DFT results

formula, system, method, remark, result
interstitial Au in amorphous Ru50Ti50, "largest interstitial voids as initial sites, relaxed, arithmetic mean over sites", DFT-r2SCAN, a learned potential made the glass, "QB(Au), relaxed site -1.23 e; VB(Au), relaxed site 21.2 Å³; magnetic moment of Au at rest (not at a saddle point) 0 Bohr magnetons; relaxed NN distance around Au 2.53 Å"
adsorbate-free rutile-type SnO2(110), "ordered monolayer of the carboxylic acid C8H8O2 (R-COOH → RCOO* + H*, R = benzyl, H* on a surface anion), coverage 4.66 molecules nm⁻², 2 per surface cell", BEEF-vdW on rev-vdW-DF2 geometries, "not checked against measurements; sensitive to the slab's thickness; not every molecule is bonded to the surface; protons moved, so the layer isn't quite the equation's product", energy change per molecule on reaction of the gas with the uncoated surface (negative if energy is released) -1.65 eV
wurtzite AlN, "Al-on-N antisite defect (Al_N), spin state with total moment 3 μB for defect charge +1 and 2 μB for defect charge 0", DD-r²SCAN, "the carrier changes its orbital on the way; such barriers missed their lab check, and real ones can be far lower", "Marcus electron-capture barrier, q = +1 0.94 eV"
ring-opening step cyclo[C(CH2CH3)(O)CHCCCH]* -> CH3CH2C(O)CHCCCH* on the Ir(100) surface, -, harmonic transition-state theory on rev-vdW-DF2, this method missed its lab check on barriers, "200 °C forward rate constant, log10(k/s⁻¹) 3.6; 300 °C forward rate constant, log10(k/s⁻¹) 5.4; 400 °C forward rate constant, log10(k/s⁻¹) 6.6; log10(k_rev/s⁻¹) at 300 °C 0.4"
"Ru_3 on NH-terminated TiN(111), NH filling every site of the next N layer", lowest-energy structure lying parallel to the surface, r²SCAN+rVV10, an idealized termination; the flat form isn't level, net Bader charge of the cluster 0.78 e; net Hirshfeld spin moment of the cluster 2.7 Bohr magnetons; adhesion energy relative to the free cluster frozen in its supported geometry (positive = bound) 3.72 eV
(0001) surface of β-Si3N4 bearing 6.0 NH2 and 6.0 NH per square nanometer, "band of the C-C stretch of CH3 bonded to C (mixed with the C-C stretch of C bonded to three C and Ru; the lower in wavenumber of 2 such; one mode per cell) at the reacting site after the step Ru(dmbd)(CO)3 → Ru(dmbd)(CO)2* + CO (dmbd = 2,3-dimethylbutadiene), A_cell = 1.5 nm²", r²SCAN+rVV10, such values missed their lab check in r2SCAN+rVV10; the product may have lower forms, harmonic vibrational frequency 734 cm⁻¹; harmonic frequency with H replaced by D 653 cm⁻¹
monoclinic ZrO2, "Nb-Ge pair (Nb_Zr–Ge_Zr), charge -2, spin 1/2, about C1 symmetry, nucleus: Nb with 7 O at 2.00 to 2.28 Å, part of the defect and with the most spin", PBEsol on HSE06 geometries, "transition-metal guests' couplings missed their lab check; the orbital term is left out, and may be large", anisotropic hyperfine constant b of ⁹³Nb (A∥ = a + 2b) -82.5 MHz
"Cs adatom on a free-standing 1H-WSe2 monolayer with two neighbouring V_Se2 column vacancies, top and bottom Se missing in each", -, r²SCAN+rVV10, not checked against measurements, energy barrier for passing through the monolayer from the landing site 3.40 eV